| formula | case | theory | remark | distance of the departing oxygen atom from the attacked germanium atom [Å] | Ge(attacked)–Br(molecule) distance [Å] | distance between the Br of the molecule and the transferred H [Å] | r(leaving O···transferred H) [Å] |
|---|---|---|---|---|---|---|---|
| amorphous phase of GeO₂ | reaction Ge-O + HBr → Ge-Br + H-O of one molecule with one Ge-O bond, product structure from scission of a representative 1.76 Å bond in a 116° Ge–O–Ge bridge, target Ge originally bound to 4 O, departing O to 2 Ge | r²SCAN+rVV10 | a learned potential made the glass; the attacked bond doesn't fully break | 1.96 | 2.43 | 3.64 | 0.98 |